formula & space group & method & interband part of Im ε(ω) at a photon energy of 0.5 eV & interband part of Im ε(ω) at a photon energy of 0.75 eV & interband part of Im ε(ω) at a photon energy of 1 eV & interband part of Im ε(ω) at a photon energy of 1.25 eV & interband part of Im ε(ω) at a photon energy of 1.5 eV & interband part of Im ε(ω) at a photon energy of 2 eV \\
\hline
Pt₄Zn & I4/m & r²SCAN & 88 & 61 & 46 & 47 & 49 & 38 \\